First-principles data

We ran r²SCAN on WHfS2Se2 (space group P3m1) and found that its D(E) averaged from about 0.2 eV below to about 0.2 eV above EF is 0.128 states/eV per atom. We ran GGA-PBEsol on KScZr2O6 (space group Amm2) (external pressure of 4 GPa) and found that its longest K bond length in the first coordination shell is 3.619 angstrom and its volumetric strain is -2.827 %.